Simulation summary

Be2 F6 Fe1 in C2/c / r2SCAN+U / 300 K effective density of valence-band states NV 1.7e+21 cm⁻³ / separation of the two highest valence bands in the VBM spin channel 0.00 eV / energy spacing ΔE between the α- and β-spin valence-band tops 1.95 eV
Cu1 Pu1 S3 Sr1 in Cmcm / r2SCAN meta-GGA / 300 K effective density of valence-band states NV 2.5e+19 cm⁻³ / separation of the two highest valence bands in the VBM spin channel 0.18 eV / energy spacing ΔE between the α- and β-spin valence-band tops 1.11 eV
Np1 O7 Pa2 in R-3m / r2SCAN meta-GGA / 300 K effective density of valence-band states NV 1.3e+21 cm⁻³ / separation of the two highest valence bands in the VBM spin channel 0.00 eV / energy spacing ΔE between the α- and β-spin valence-band tops 1.33 eV
Am2 At1 Br3 in P6₃mc / r2SCAN+rVV10 / 300 K effective density of valence-band states NV 1.6e+20 cm⁻³ / separation of the two highest valence bands in the VBM spin channel 0.00 eV / energy spacing ΔE between the α- and β-spin valence-band tops 2.50 eV